O5 Ti1 W1 in Pmn2_1 | PW91 (remark: doubtful: it includes the strain energy of another functional's geometry) | enthalpy of formation -2.50 eV per atom